First-principles data

1. GaPd<sub>2</sub>Sr<sub>2</sub>Zn [Ibam]: r2SCAN meta-GGA plasma frequency 3.78 eV, rms Fermi velocity 4.81 ×10⁵ m/s, resistivity times mean free path 18.5 ×10⁻¹⁶ Ω m², lowest plasma frequency 1.79 eV, highest plasma frequency 4.70 eV, resistivity times mean free path along best axis 12.3 ×10⁻¹⁶ Ω m²
2. Br<sub>6</sub>PuSr [R-3]: r²SCAN+rVV10 volume 35 Å³ per atom